Formula, Symmetry, System, Functional, Ionization energy [eV], experimental value
CuI, "P-3m1, No. 164", "(01-11) surface, Cu termination above I, from the bulk band edges", r2SCAN+rVV10, 5.2, CuI (F-43m): ionisation energy = 6 eV (photoemission threshold)
Na2OsO4, P-62m, "(21-30) surface, ending in O over NaO (out of NaO2), O, Na, Os (out of NaOs) and O, from the bulk band edges", HSE, 5.4, -
Ba3Al2As4, Pnma, "(101) surface, ending in 2 Ba over BaAs, from the bulk band edges", HSE, 3.0, -
HfSe3, "Cmcm, No. 63", "(1 3 0) surface, Se termination above Se and HfSe, from the bulk band edges", HSE, 5.5, -
Fe3Ge2V2, "R3m, No. 160", "(01-12) surface, half a plane of Fe termination above 2 V, from the bulk band edges", HSE, 4.5, -
Ba2CaO8V2, "R-3m, No. 166", "(01-15) surface, O termination above 2 O, O and Ba2CaV2, from the bulk band edges", r²SCAN, 6.7, -
keatite (O2Si), -, "(1 0 0) surface, O termination above Si and O, from the bulk band edges", r²SCAN, 8.7, O2Si (amorphous): ionisation energy = 9.4 eV
Na2CO3, C2/m, "(101) surface, ending in NaCO2 over O, from the bulk band edges", HSE, 5.9, -
AlMnSi, "I4mm, No. 107", "(1 0 1) surface, half a plane of Si termination above Mn, from the bulk band edges", r²SCAN, 4.8, -
Al2BiSb, I-42d, "(101) surface, ending in half a plane of Bi over Al, from the bulk band edges", r2SCAN+rVV10, 4.5, -
Ag5Ba2S6Y, "C2/m, No. 12", "(1 0 -1) surface, Ag termination above Ag, from the bulk band edges", HSE, 5.0, -
Mg2N3V, "C2/c, No. 15", "(2 0 -1) surface, Mg2N3V termination above Mg2N3V, from the bulk band edges", HSE, 4.8, -